Computed values

Within DFT-HSE06, a Se atom occupying an O lattice site (Se_O) in β-gallium sesquioxide (Wyckoff position 4i, 3-fold coordinated by Ga, average bond length 1.91 Å) (remark: the host's gap may be too narrow) is found to have a transition level above valence band (+4/+2) of 1.25 eV, a transition level below conduction band (+4/+2) of 2.97 eV, a transition level above valence band (+2/0) of 1.70 eV and a transition level below conduction band (+2/0) of 2.53 eV.
free-standing InSe monolayer with F at the Se site was studied in DFT-HSE06 (remark: such values missed their lab check), where its transition level above valence band (+1/0) equals 1.50 eV, its transition level below conduction band (+1/0) equals 0.76 eV, its transition level relative to the vacuum level (+1/0) equals -4.93 eV, its transition level above valence band (0/-1) equals 1.84 eV, its transition level below conduction band (0/-1) equals 0.43 eV and its transition level relative to the vacuum level (0/-1) equals -4.60 eV.
Within r2SCAN+rVV10 with HSE06 band edges, a P atom occupying a Zn lattice site (P_Zn) in zinc telluride (F-43m, cubic) (remark: spin-orbit coupling matters here, and is left out) is found to have a transition level above valence band (+1/0) of 1.10 eV, a transition level below conduction band (+1/0) of 1.22 eV, a transition level above valence band (-2/-3) of 2.02 eV and a transition level below conduction band (-2/-3) of 0.30 eV.
Pt_Se point defect in suspended monolayer 2H-WSe2 was studied in rev-vdW-DF2 (remark: such values missed their lab check), where its transition level above valence band (0/-1) equals 1.71 eV, its transition level below conduction band (0/-1) equals -0.11 eV and its transition level relative to the vacuum level (0/-1) equals -3.61 eV.
A W atom occupying an Al lattice site (W_Al) in Al7N8Sc (Cm, monoclinic) (ordered alloy, Wyckoff position 2a, coordinated by 4 N at an average distance of 1.91 Å) was studied in DD-RSH-CAM (remark: spin-orbit coupling matters here, and is left out; less sure for a partly filled d or f shell), where its transition level above valence band (+3/+2) equals 2.14 eV, its transition level below conduction band (+3/+2) equals 3.88 eV, its transition level above valence band (+2/+1) equals 2.87 eV, its transition level below conduction band (+2/+1) equals 3.14 eV, its transition level above valence band (+1/0) equals 4.22 eV and its transition level below conduction band (+1/0) equals 1.79 eV.
Within PBEsol on r2SCAN geometries, interstitial Na in a-C:H (36 at.% H) (energetically preferred site of each cell, arithmetic mean over cells) (remark: not checked against measurements; the glass is a bond-switching model; charge or spin leaves the guest in some cells) is found to have a transition level above valence band (+1/0) of 1.51 eV.
Within r2SCAN with HSE06 band edges, a S atom occupying an O lattice site (S_O) in yttrium aluminum garnet (Y3Al5O12) (remark: an unsure finite-size correction; the host's gap may be too narrow) is found to have a transition level above valence band (+6/+4) of 1.03 eV, a transition level below conduction band (+6/+4) of 5.22 eV, a transition level above valence band (+4/+2) of 1.72 eV and a transition level below conduction band (+4/+2) of 4.53 eV.
An As atom occupying an Al lattice site (As_Al) in Al7InN8 (Cm, monoclinic) (ordered alloy, Wyckoff position 2a, coordinated by 4 N at an average distance of 1.91 Å) was studied in DFT-HSE06 (remark: a charge may not be stable; the host's gap may be too narrow), where its transition level above valence band (0/-1) equals 4.19 eV, its transition level below conduction band (0/-1) equals 0.36 eV, its transition level above valence band (-1/-2) equals 4.22 eV and its transition level below conduction band (-1/-2) equals 0.33 eV.
Within DD-r2SCAN, an O–Li defect pair (O_N–Li_Al) in wurtzite aluminium nitride (P63mc, hexagonal) (ground-state structure at each charge state q) (remark: not checked against measurements) is found to have a transition level above valence band (0/-1) of 1.76 eV, a pressure coefficient of the transition level's height above the valence band (0/-1) of -2 meV/GPa and a pressure coefficient of the transition level's depth below the conduction band (0/-1) of 46 meV/GPa.
Within DD-r2SCAN, a vacancy of N next to a vacancy of Si in beta-Si3N4 (P63/m) (on the N site with 3 Si neighbours at a mean 1.74 Å, net spin 0 μB at charge -1 and 1 μB at charge -2, in a metastable form at charge -2) (remark: one charge is never the lowest (negative U)) is found to have a transition level above valence band (-1/-2) of 2.91 eV and a transition level below conduction band (-1/-2) of 4.04 eV.
Within r2SCAN+rVV10 + spin-orbit coupling, As substitutional at the S site of freestanding single-layer 1T-HfS2 (remark: such values missed their lab check) is found to have a transition level above valence band (0/-1) of 0.54 eV, a transition level below conduction band (0/-1) of 1.02 eV and a transition level relative to the vacuum level (0/-1) of -6.10 eV.
Interstitial C in GaAl7N8 (Cm) (an ordered alloy) was studied in r2SCAN with HSE06 band edges (remark: a lower state may be missing; the host's gap may be too narrow), where its transition level above valence band (-1/-2) equals 4.54 eV and its transition level below conduction band (-1/-2) equals 0.69 eV.